Ba₂AlGaSi₂H₂ (space group Cm) / DFT-r2SCAN (remark: doubtful: it includes the strain energy of another functional's geometry) / energy of mixing from BaGaSiH and BaAlSiH in the P3m1 structure: 0.823 meV/atom